DFT results

CuGa₂Ir in No. 67; r2SCAN meta-GGA; calculated band gap 0.00 eV